Computed values

1. LaC8 (space group P6/mmm): r2SCAN V/N 11.3 Å³/atom
2. ordered Rb0.5K1.5ZnAsH (space group Pm), under uniaxial strain of -1.2% in the [001] direction: r2SCAN lattice parameter a 6.996 Å, b 4.179 Å, unit cell dimension c 9.509 Å, mass per unit volume 3.074 g/cm³, mean nearest-neighbour (NN) spacing 2.339 Å, minimum distance from As to its nearest neighbors 2.412 Å
3. Fe1 Ga2 Si1 (space group P63/mmc): PET-OMat-S (machine-learned potential) (remark: doubtful: the cell is unstable against strain in DFT) C44 37.73 GPa, Hill-averaged Poisson ratio 0.371, longitudinal acoustic velocity (polycrystalline average) 4.973 km s⁻¹, v_t (polycrystal) 2.249 km s⁻¹, θ_D from the mean sound velocity 314.1 K
4. Ag1 Ga1 Ge1 Se4 (space group I-4): r2SCAN+D3(BJ) ΔE_f -0.44 eV/atom
5. Hf4 Rh1 Zn1 (space group P4/mmm): optB88-vdW (remark: doubtful: it includes the strain energy of another functional's geometry) ΔE_f -0.43 eV/atom
6. Al3 Mg1 Ru2 (space group P4/mmm): MACE-MPA-0 (machine-learned potential) VRH shear modulus G 74.14 GPa, Young's modulus E in the Hill approximation 186.9 GPa, C11 259.4 GPa, C12 87.19 GPa, C13 91.58 GPa, C33 149.6 GPa
7. Co1 Ge4 Ni1 (space group Cmmm): LDA density of states within about 0.4 eV of the Fermi energy 0.411 states/eV per atom
8. Cd1 S3 Zn2 (space group Cc), external pressure of 8 GPa: r2SCAN static dielectric constant ε_0 7.9